Simulation summary

SnSi3Ge4 (Amm2, orthorhombic), biaxially strained by -3% in the (001) plane, cell otherwise fixed
functional: DFT-PBE
calculated electronic band gap: 0.0 eV